Simulation summary

nickel monoaluminide (NiAl) in #221, in shear on (112) along [11-1], other stresses relaxed / r2SCAN (remark: past the first instability in r2SCAN) / interatomic distance of the most elongated Ni-Al neighbor pair at 35% applied shear strain 2.945 Å